Relaxed structures from a DFT study of an O vacancy near the interface of amorphous Al2O3 on ZnO(11-20)

They can include metastable forms and reference structures, such as a clean host or a free molecule. Learned potentials proposed many of the starting structures, and made any amorphous part.

A periodic cell (Al50O138Zn64, charge -1, net moment 1 μB), relaxed in r2SCAN:
252
Lattice="11.2082 0 0 0 10.4233 0 0 0 24.4161" pbc="T T T"
Zn 7.532 2.717 0.28
O 3.94 7.18 0.52
O 9.664 1.753 0.593
Zn 3.829 5.179 0.634
O 7.556 10.076 0.596
Zn 9.551 10.217 0.607
O 7.539 4.638 0.7
Zn 1.862 2.642 0.81
O 1.863 4.643 0.76
O 9.463 7.307 0.847
Zn 1.988 7.931 0.797
Zn 7.623 7.966 0.848
O 1.988 9.836 0.798
O 3.783 2.099 0.85
Zn 3.734 0.09 0.953
Zn 9.296 5.276 0.955
O 6.731 2.105 2.191
Zn 6.731 0.148 2.321
Zn 10.343 2.535 2.27
O 4.73 4.666 2.294
Zn 6.641 5.223 2.275
Zn 4.822 7.82 2.283
O 4.879 9.81 2.339
O 10.382 9.786 2.348
O 1.036 1.98 2.397
Zn 4.885 2.699 2.412
O 10.403 4.536 2.371
O 1.124 7.195 2.444
O 6.684 7.223 2.382
Zn 1.036 10.413 2.366
Zn 1.032 5.241 2.489
Zn 10.475 7.83 2.453
O 9.477 1.973 3.938
Zn 7.615 2.631 3.873
O 7.586 4.608 3.935
O 3.911 7.214 3.929
O 7.617 9.803 3.908
O 3.909 1.974 3.953
Zn 2.027 2.576 4.001
O 2.021 4.558 4.016
Zn 3.871 5.235 3.972
Zn 9.465 5.176 4.013
O 9.491 7.158 4.017
Zn 7.626 7.819 4.009
O 2.032 9.811 3.987
Zn 3.908 10.412 3.974
Zn 9.487 10.418 3.981
Zn 2.04 7.84 4.056
O 6.726 1.969 5.533
O 1.097 1.948 5.618
Zn 4.849 2.581 5.577
Zn 10.432 2.561 5.563
O 10.431 4.545 5.608
O 4.824 4.565 5.563
Zn 1.092 5.177 5.646
Zn 6.69 5.196 5.568
O 6.712 7.177 5.643
Zn 4.843 7.802 5.573
Zn 10.432 7.781 5.633
O 4.859 9.776 5.566
O 10.433 9.762 5.59
Zn 1.095 10.391 5.615
Zn 6.728 10.406 5.564
O 1.108 7.16 5.661
O 3.936 1.928 7.198
O 9.502 1.921 7.192
Zn 2.063 2.553 7.223
Zn 7.65 2.611 7.154
O 2.062 4.535 7.24
O 7.613 4.594 7.21
Zn 9.511 5.147 7.241
Zn 3.919 5.178 7.198
O 9.466 7.132 7.238
O 3.98 7.158 7.238
O 2.062 9.742 7.21
O 7.648 9.691 7.165
Zn 3.932 10.364 7.196
Zn 9.504 10.359 7.228
Zn 7.58 7.717 7.325
Zn 2.093 7.765 7.267
O 6.754 1.905 8.773
Zn 10.47 2.499 8.799
Zn 4.914 2.603 8.767
O 10.462 4.482 8.84
O 4.912 4.582 8.811
Zn 6.724 5.42 8.781
Zn 5.093 7.677 8.805
Zn 10.477 7.743 8.807
O 4.905 9.661 8.769
O 10.46 9.718 8.844
Zn 1.109 10.367 8.813
Zn 6.742 10.372 8.773
O 1.144 1.924 8.864
Zn 1.118 5.116 8.865
O 1.129 7.102 8.876
Zn 7.581 7.624 10.195
Zn 7.723 2.545 10.337
O 7.651 4.525 10.28
O 7.689 9.593 10.313
Zn 3.921 10.348 10.325
O 9.561 1.808 10.43
O 4 1.917 10.369
Zn 3.926 5.136 10.414
O 4.003 7.119 10.384
O 9.488 7.066 10.381
Zn 2.125 7.738 10.433
O 2.063 9.702 10.389
Zn 2.13 2.529 10.459
O 2.061 4.524 10.493
Zn 9.541 5.072 10.477
Zn 9.552 10.226 10.529
O 4.932 9.733 11.909
O 6.8 1.808 11.999
Zn 10.632 2.351 11.974
Zn 4.896 2.474 12.034
Zn 6.805 5.085 11.973
Zn 10.439 7.603 12.021
Zn 4.882 7.74 12.036
Zn 6.829 10.192 11.998
O 1.307 1.779 12.123
O 10.526 4.332 12.061
O 4.906 4.496 12.067
Zn 1.196 10.224 12.11
Zn 1.157 5.092 12.204
O 6.721 7.057 12.199
O 1.212 7.155 12.209
O 10.518 9.584 12.19
O 8.008 4.11 13.096
O 9.219 6.498 13.175
O 8.062 9.263 13.17
O 2.663 9.411 13.196
O 9.306 1.523 13.404
O 3.736 1.605 13.362
Al 7.754 2.425 13.39
O 2.47 4.169 13.383
O 3.75 6.773 13.377
Al 7.844 7.553 13.529
Al 4.157 10.317 13.484
Al 9.655 4.812 13.622
Al 4.015 5.015 13.564
Al 2.286 7.755 13.555
Al 2.174 2.393 13.709
Al 9.589 9.938 13.881
O 0.211 5.536 14.33
O 0.578 2.865 14.352
O 5.51 9.967 14.474
O 11.094 0.259 14.601
Al 10.393 1.947 14.831
O 6.79 1.992 14.795
O 4.916 4.22 14.842
O 9.94 8.338 14.81
O 9.515 3.709 15.065
Al 11.139 7.064 15.125
O 1.36 8.111 15.073
Al 1.282 4.341 15.29
O 7.516 7.326 15.297
Al 6.782 0.259 15.367
O 8.548 10.377 15.508
O 2.418 0.361 15.734
O 2.735 5.551 15.702
Al 0.984 9.85 15.699
O 2.506 2.992 15.796
Al 6.16 3.217 15.926
Al 3.782 4.153 16.248
O 6.863 4.858 16.24
Al 8.967 7.818 16.243
O 4.97 7.707 16.322
Al 6.311 6.534 16.402
O 10.128 1.825 16.597
O 10.292 6.666 16.623
Al 9.96 3.584 16.771
Al 3.157 1.513 16.855
O 4.659 2.679 16.913
O 0.349 4.38 16.863
Al 3.433 6.743 16.972
O 6.333 0.078 17.059
Al 9.443 0.191 17.078
O 11.082 9.735 17.204
O 7.273 2.751 17.34
O 4.534 5.367 17.47
Al 5.021 9.134 17.612
O 1.72 6.824 17.729
O 8.69 8.793 17.664
O 3.936 0.077 17.858
Al 7.412 4.578 17.906
Al 0.169 5.92 17.972
O 7.187 6.582 17.99
O 9.181 4.438 18.143
Al 7.016 1.268 18.22
O 2.149 1.62 18.444
O 3.869 7.901 18.401
O 8.669 0.742 18.616
O 2.77 4.173 18.896
Al 7.578 8.086 18.862
Al 11.098 9.043 18.859
Al 4.497 4.509 19.044
Al 1.316 3.067 19.119
O 10.675 7.319 19.124
Al 2.353 7.665 19.148
O 6.134 9.106 19.137
Al 2.828 0.156 19.199
O 6.254 4.176 19.23
O 1.627 9.26 19.305
O 10.859 2.396 19.373
O 0.372 4.763 19.395
Al 9.957 3.961 19.741
O 6.28 1.483 19.911
Al 9.675 1.271 20.087
O 10.381 9.96 20.196
O 8.633 2.787 20.305
Al 5.721 10.262 20.441
Al 6.96 3.144 20.522
O 2.177 6.66 20.496
O 8.144 7.737 20.489
Al 9.792 6.971 20.65
Al 2.326 4.824 20.689
O 3.915 10.316 20.659
O 4.191 4.75 20.793
O 1.755 3.062 20.892
O 9.47 5.24 20.91
O 6.872 4.394 21.806
O 11.03 7.648 21.771
O 6.64 9.663 21.833
O 1.379 0.178 22.031
O 10.129 1.187 21.974
Al 10.873 9.943 21.963
Al 5.284 5.095 22.118
O 5.455 6.857 22.148
Al 7.1 7.799 22.119
Al 1.645 1.984 22.222
Al 1.601 7.115 22.155
Al 3.139 10.128 22.347
O 1.823 5.293 22.379
Al 8.649 4.955 22.517
O 2.933 8.289 22.536
O 3.303 1.592 22.723
O 8.481 6.807 22.777
O 8.78 3.311 23.111
Al 10.112 2.277 23.379
Al 4.578 7.938 23.418
O 10.156 9.239 23.443
O 0.668 2.773 23.51
O 4.619 4.185 23.508
O 6.127 1.589 23.622
O 10.295 5.339 23.604
Al 10.217 7.381 23.564
O 4.517 9.824 23.578
Al 6.36 10.179 23.61
Al 4.556 2.408 23.68
Al 0.838 5.11 23.791
O 6.395 8.261 23.81
O 0.871 7.013 23.924

A periodic cell (Al50O138Zn64, charge +1, net moment 1 μB), relaxed in r2SCAN:
252
Lattice="11.2082 0 0 0 10.4233 0 0 0 24.4161" pbc="T T T"
Zn 7.506 2.709 0.249
O 3.926 7.167 0.515
O 9.673 1.74 0.599
Zn 3.814 5.168 0.613
O 7.553 10.057 0.594
Zn 9.545 10.208 0.593
O 7.536 4.606 0.724
Zn 1.851 2.624 0.799
O 1.856 4.624 0.762
Zn 1.974 7.918 0.77
Zn 7.625 7.932 0.808
O 1.986 9.817 0.822
Zn 3.731 0.08 0.928
O 3.769 2.088 0.853
Zn 9.295 5.245 0.935
O 9.458 7.279 0.851
O 6.708 2.086 2.207
Zn 4.808 7.814 2.239
Zn 6.719 0.132 2.295
Zn 10.332 2.529 2.262
O 4.712 4.656 2.29
Zn 6.618 5.214 2.258
O 4.866 9.802 2.337
O 1.025 1.973 2.401
Zn 4.869 2.69 2.395
O 10.395 4.525 2.381
O 1.111 7.185 2.44
O 6.665 7.211 2.354
Zn 10.468 7.82 2.431
O 10.37 9.776 2.354
Zn 1.018 10.409 2.357
Zn 1.023 5.233 2.466
O 9.468 1.972 3.949
Zn 7.609 2.629 3.851
O 7.577 4.601 3.925
Zn 3.85 5.237 3.945
O 3.895 7.214 3.901
Zn 7.619 7.819 3.939
O 7.605 9.8 3.904
Zn 3.89 10.413 3.944
O 3.893 1.973 3.954
Zn 2.014 2.577 3.986
O 2.005 4.558 4.015
Zn 9.451 5.176 3.995
O 9.476 7.158 4.014
Zn 2.03 7.846 4.022
O 2.017 9.814 3.994
Zn 9.473 10.418 3.964
Zn 6.7 0.001 5.526
O 6.711 1.977 5.532
Zn 6.67 5.186 5.529
Zn 4.83 7.81 5.52
O 1.086 1.958 5.618
Zn 4.836 2.594 5.554
Zn 10.425 2.577 5.552
O 4.804 4.573 5.551
O 10.41 4.557 5.609
Zn 1.069 5.183 5.623
O 1.088 7.165 5.633
O 6.691 7.168 5.582
Zn 10.428 7.788 5.602
O 4.842 9.78 5.553
O 10.417 9.767 5.588
Zn 1.076 10.404 5.601
Zn 7.659 2.562 7.139
Zn 7.652 7.795 7.134
O 7.651 9.746 7.143
O 9.519 1.943 7.208
O 3.925 1.95 7.184
Zn 2.044 2.562 7.222
O 2.017 4.539 7.231
O 7.618 4.551 7.163
Zn 3.868 5.166 7.166
Zn 9.506 5.15 7.244
O 3.924 7.146 7.159
O 9.479 7.138 7.244
Zn 2.05 7.787 7.225
O 2.041 9.762 7.204
Zn 3.901 10.397 7.152
Zn 9.524 10.389 7.226
Zn 6.648 5.257 8.667
O 4.861 9.717 8.749
O 6.763 1.879 8.796
Zn 10.484 2.515 8.822
Zn 4.893 2.558 8.772
O 4.855 4.547 8.785
Zn 4.851 7.764 8.75
Zn 10.528 7.776 8.786
O 10.469 9.746 8.829
Zn 6.737 10.256 8.794
Zn 1.12 10.389 8.83
O 1.156 1.944 8.877
O 10.425 4.495 8.863
Zn 1.1 5.125 8.871
O 1.172 7.107 8.856
O 7.611 5.473 10.278
Zn 3.896 10.377 10.347
O 9.624 1.748 10.449
O 4.005 1.935 10.388
Zn 7.757 2.045 10.396
Zn 3.927 5.131 10.428
O 4.015 7.113 10.387
O 9.729 7.184 10.448
O 7.688 9.524 10.358
O 2.058 9.697 10.395
Zn 2.13 2.545 10.496
O 2.063 4.536 10.476
Zn 9.574 5.181 10.501
Zn 2.108 7.733 10.462
Zn 7.784 7.532 10.602
Zn 9.607 10.109 10.57
O 4.906 9.738 11.891
O 6.796 1.76 12.044
Zn 10.667 2.36 12.02
O 10.549 4.348 12.031
Zn 6.778 5.144 12.037
O 1.337 1.783 12.147
Zn 4.893 2.481 12.07
O 4.919 4.498 12.064
Zn 4.864 7.755 12.067
Zn 6.791 10.112 12.126
Zn 1.181 5.088 12.214
O 1.274 7.145 12.237
Zn 10.536 7.614 12.159
O 10.575 9.6 12.232
Zn 1.24 10.239 12.152
O 6.686 7.118 12.368
O 8.054 4.079 12.954
O 9.2 6.492 13.165
O 8.137 9.25 13.168
O 2.691 9.4 13.217
O 9.327 1.52 13.406
O 3.755 1.607 13.384
Al 7.783 2.431 13.41
O 2.489 4.167 13.366
O 3.773 6.77 13.396
Al 4.172 10.324 13.503
Al 9.673 4.818 13.6
Al 4.023 5.017 13.579
Al 7.878 7.574 13.636
Al 2.318 7.75 13.601
Al 2.201 2.401 13.784
Al 9.626 9.945 13.913
O 0.562 2.895 14.333
O 0.205 5.556 14.327
O 5.614 9.983 14.38
O 11.12 0.271 14.626
O 6.808 2.016 14.804
Al 10.403 1.952 14.84
O 4.926 4.217 14.844
O 9.945 8.319 14.823
O 9.478 3.719 15.037
O 1.377 8.121 15.101
Al 11.163 7.066 15.174
Al 1.273 4.357 15.295
Al 6.811 0.281 15.38
O 7.531 7.347 15.37
O 8.572 10.385 15.517
O 2.455 0.372 15.703
O 2.51 2.987 15.746
O 2.731 5.551 15.696
Al 1.011 9.864 15.725
Al 6.163 3.228 15.947
Al 3.778 4.154 16.247
O 6.869 4.869 16.25
O 4.965 7.721 16.323
Al 8.99 7.82 16.297
Al 6.301 6.539 16.44
O 10.127 1.85 16.597
O 10.305 6.664 16.652
Al 9.937 3.608 16.758
Al 3.173 1.505 16.863
O 4.649 2.682 16.913
O 0.337 4.384 16.85
Al 3.434 6.747 16.982
O 6.326 0.084 17.052
Al 9.46 0.213 17.095
O 11.097 9.748 17.212
O 7.27 2.753 17.348
O 4.54 5.372 17.461
Al 5.021 9.128 17.63
O 1.726 6.82 17.732
O 8.718 8.803 17.706
O 3.931 0.07 17.859
Al 7.412 4.588 17.924
Al 0.179 5.913 17.993
O 7.183 6.587 18.02
O 9.18 4.442 18.146
Al 7.014 1.267 18.228
O 2.141 1.611 18.424
O 3.874 7.894 18.415
O 8.669 0.753 18.619
O 2.768 4.161 18.873
Al 7.583 8.094 18.886
Al 11.091 9.041 18.869
Al 4.493 4.505 19.04
Al 1.313 3.052 19.117
O 10.686 7.313 19.133
O 6.139 9.116 19.14
Al 2.821 0.154 19.201
O 6.248 4.175 19.233
Al 2.353 7.664 19.157
O 1.623 9.257 19.309
O 10.858 2.384 19.383
O 0.377 4.748 19.399
Al 9.956 3.95 19.743
O 6.273 1.482 19.915
Al 9.669 1.267 20.099
O 10.371 9.952 20.206
O 8.629 2.784 20.315
Al 5.715 10.264 20.448
Al 6.954 3.138 20.521
O 2.168 6.648 20.496
O 8.147 7.732 20.509
Al 9.794 6.961 20.648
Al 2.32 4.813 20.681
O 3.908 10.313 20.66
O 4.182 4.739 20.788
O 1.764 3.046 20.883
O 9.466 5.232 20.91
O 6.864 4.385 21.809
O 11.021 7.628 21.78
O 6.632 9.656 21.838
O 1.368 0.171 22.039
O 10.123 1.179 21.987
Al 10.865 9.934 21.97
Al 5.273 5.087 22.11
O 5.444 6.848 22.144
Al 7.092 7.785 22.119
Al 1.636 1.977 22.217
Al 1.592 7.095 22.154
Al 3.126 10.118 22.34
O 1.825 5.274 22.376
Al 8.633 4.941 22.504
O 2.917 8.279 22.54
O 3.288 1.582 22.732
O 8.46 6.786 22.799
O 8.764 3.302 23.123
Al 10.104 2.274 23.382
Al 4.564 7.926 23.405
O 0.662 2.785 23.508
O 4.616 4.175 23.509
O 10.156 9.219 23.453
O 6.113 1.576 23.64
O 10.288 5.316 23.602
Al 10.214 7.356 23.56
O 4.504 9.814 23.576
Al 6.351 10.165 23.606
Al 4.543 2.4 23.677
Al 0.831 5.068 23.776
O 6.376 8.252 23.811
O 0.862 6.982 23.927

A periodic cell (Al50O138Zn64), relaxed in r2SCAN:
252
Lattice="11.2082 0 0 0 10.4233 0 0 0 24.4161" pbc="T T T"
Zn 7.52 2.721 0.273
O 3.938 7.184 0.53
O 9.672 1.752 0.601
Zn 3.828 5.182 0.629
O 7.556 10.072 0.604
Zn 9.55 10.217 0.602
O 7.539 4.625 0.737
Zn 1.857 2.641 0.805
O 1.863 4.644 0.767
Zn 1.983 7.934 0.788
Zn 7.622 7.954 0.839
O 1.99 9.835 0.824
Zn 3.737 0.093 0.944
O 3.777 2.103 0.858
Zn 9.297 5.267 0.943
O 9.462 7.301 0.851
O 6.719 2.102 2.213
Zn 6.728 0.146 2.319
Zn 10.339 2.543 2.268
O 4.722 4.673 2.303
Zn 6.633 5.231 2.287
Zn 4.819 7.828 2.277
O 4.872 9.818 2.348
Zn 1.027 -0.001 2.371
O 1.034 1.99 2.406
Zn 4.878 2.705 2.41
O 10.4 4.542 2.382
O 6.68 7.231 2.39
Zn 10.471 7.834 2.446
O 10.377 9.791 2.357
Zn 1.029 5.248 2.483
O 1.12 7.202 2.452
O 9.475 1.984 3.946
Zn 7.612 2.64 3.876
O 7.583 4.615 3.949
O 3.906 7.228 3.933
O 7.613 9.813 3.917
Zn 3.901 0.002 3.971
Zn 9.481 0.005 3.979
O 3.902 1.988 3.962
Zn 2.023 2.592 4
O 2.014 4.574 4.022
Zn 3.864 5.248 3.972
Zn 9.459 5.188 4.012
O 9.489 7.169 4.021
Zn 7.623 7.829 4.01
O 2.025 9.825 3.999
Zn 2.035 7.855 4.053
O 6.723 1.977 5.54
O 1.094 1.966 5.622
Zn 4.849 2.595 5.579
Zn 10.428 2.578 5.566
O 4.818 4.579 5.563
O 10.426 4.561 5.611
Zn 1.084 5.197 5.647
Zn 6.685 5.212 5.573
O 6.708 7.192 5.645
Zn 4.842 7.819 5.571
Zn 10.422 7.797 5.636
O 4.85 9.793 5.567
O 10.427 9.779 5.593
Zn 1.087 10.409 5.62
Zn 6.722 10.414 5.571
O 1.1 7.179 5.662
O 3.933 1.946 7.197
O 9.505 1.933 7.193
Zn 2.061 2.57 7.229
Zn 7.651 2.62 7.16
O 2.057 4.551 7.234
O 7.614 4.6 7.203
Zn 3.915 5.192 7.2
Zn 9.505 5.166 7.245
O 9.459 7.15 7.239
O 3.967 7.172 7.226
O 7.644 9.701 7.167
O 2.055 9.762 7.21
Zn 3.926 10.381 7.199
Zn 9.496 10.37 7.235
Zn 7.563 7.723 7.345
Zn 2.087 7.784 7.269
O 6.756 1.913 8.772
Zn 10.469 2.512 8.807
Zn 4.917 2.612 8.773
O 10.462 4.495 8.832
O 4.911 4.59 8.801
Zn 6.725 5.43 8.776
Zn 5.086 7.693 8.796
Zn 10.472 7.757 8.813
O 4.9 9.676 8.762
O 10.458 9.732 8.841
Zn 1.106 10.381 8.824
Zn 6.74 10.379 8.784
O 1.145 1.938 8.862
Zn 1.116 5.13 8.868
O 1.126 7.117 8.87
Zn 7.724 2.553 10.346
O 7.653 4.535 10.268
Zn 7.591 7.636 10.25
O 7.69 9.605 10.315
Zn 3.919 10.357 10.33
O 9.565 1.817 10.429
O 3.999 1.926 10.365
Zn 3.931 5.143 10.416
O 4.005 7.125 10.369
O 9.497 7.072 10.381
Zn 2.126 7.745 10.437
O 2.063 9.709 10.384
Zn 2.13 2.536 10.474
O 2.066 4.531 10.478
Zn 9.542 5.079 10.483
Zn 9.553 10.234 10.541
O 4.933 9.736 11.898
O 6.802 1.813 11.997
Zn 10.637 2.354 11.987
Zn 4.898 2.477 12.041
Zn 6.811 5.087 11.974
Zn 10.446 7.605 12.033
Zn 4.881 7.745 12.032
Zn 6.827 10.198 12.016
O 1.312 1.781 12.124
O 10.534 4.337 12.051
O 4.913 4.5 12.055
Zn 1.203 10.229 12.121
Zn 1.162 5.092 12.205
O 6.728 7.065 12.18
O 1.219 7.154 12.2
O 10.528 9.587 12.182
O 8.019 4.108 13.08
O 9.217 6.495 13.159
O 8.077 9.259 13.155
O 2.671 9.406 13.186
O 9.31 1.522 13.399
O 3.74 1.604 13.357
Al 7.759 2.427 13.391
O 2.478 4.168 13.362
O 3.756 6.773 13.364
Al 7.85 7.554 13.528
Al 4.161 10.317 13.483
Al 9.662 4.814 13.619
Al 4.018 5.016 13.557
Al 2.291 7.753 13.555
Al 2.185 2.397 13.733
Al 9.594 9.937 13.883
O 0.572 2.874 14.34
O 0.21 5.542 14.325
O 5.533 9.966 14.448
O 11.1 0.26 14.595
Al 10.395 1.947 14.829
O 6.793 1.994 14.793
O 4.92 4.22 14.831
O 9.941 8.331 14.803
O 9.512 3.71 15.06
Al 11.146 7.066 15.133
O 1.366 8.114 15.07
Al 1.276 4.345 15.289
O 7.517 7.326 15.291
Al 6.787 0.26 15.366
O 8.552 10.375 15.501
O 2.427 0.364 15.716
O 2.732 5.551 15.692
Al 0.99 9.853 15.698
O 2.51 2.989 15.763
Al 6.161 3.218 15.925
Al 3.783 4.152 16.235
O 6.863 4.859 16.237
Al 8.968 7.816 16.243
O 4.969 7.707 16.318
Al 6.311 6.536 16.398
O 10.128 1.825 16.593
O 10.294 6.665 16.624
Al 3.163 1.509 16.849
Al 9.956 3.584 16.769
O 4.655 2.678 16.903
O 0.348 4.377 16.86
Al 3.434 6.742 16.97
O 6.333 0.076 17.054
Al 9.444 0.191 17.077
O 11.088 9.738 17.201
O 7.271 2.751 17.339
O 4.53 5.363 17.462
Al 5.022 9.129 17.613
O 1.722 6.823 17.726
O 8.694 8.796 17.662
O 3.935 0.073 17.852
Al 7.411 4.581 17.904
Al 0.171 5.919 17.972
O 7.189 6.586 17.986
O 9.18 4.438 18.141
Al 7.016 1.266 18.217
O 2.149 1.621 18.434
O 3.873 7.896 18.402
O 8.669 0.743 18.615
O 2.768 4.172 18.895
Al 7.582 8.088 18.862
Al 11.101 9.048 18.859
Al 4.494 4.509 19.04
Al 1.315 3.065 19.116
O 10.68 7.323 19.122
Al 2.354 7.665 19.145
O 6.138 9.108 19.137
Al 2.829 0.158 19.194
O 6.252 4.181 19.227
O 1.63 9.261 19.305
O 10.859 2.395 19.371
O 0.371 4.763 19.395
Al 9.957 3.961 19.738
O 6.279 1.483 19.909
Al 9.674 1.272 20.085
O 10.382 9.961 20.2
O 8.634 2.788 20.312
Al 5.721 10.263 20.44
Al 6.958 3.144 20.514
O 2.175 6.66 20.496
O 8.146 7.735 20.493
Al 9.797 6.97 20.64
Al 2.325 4.823 20.685
O 3.914 10.318 20.659
O 4.19 4.748 20.793
O 1.752 3.06 20.892
O 9.469 5.241 20.908
O 6.87 4.39 21.806
O 11.025 7.638 21.776
O 6.636 9.663 21.838
O 1.378 0.178 22.04
O 10.13 1.191 21.981
Al 10.871 9.947 21.966
Al 5.281 5.094 22.115
Al 7.098 7.796 22.117
Al 1.642 1.984 22.222
O 5.452 6.855 22.154
Al 1.599 7.113 22.153
Al 3.138 10.128 22.342
O 1.829 5.291 22.381
Al 8.641 4.952 22.504
O 2.93 8.289 22.544
O 3.299 1.593 22.731
O 8.469 6.798 22.79
O 8.775 3.318 23.13
Al 10.111 2.281 23.384
Al 4.575 7.937 23.419
O 10.157 9.235 23.448
O 0.669 2.778 23.517
O 4.623 4.187 23.516
O 6.123 1.588 23.643
O 10.297 5.337 23.607
Al 10.216 7.374 23.561
O 4.513 9.825 23.583
Al 6.358 10.177 23.612
Al 4.552 2.41 23.683
Al 0.841 5.105 23.789
O 6.39 8.262 23.816
O 0.87 7.009 23.928
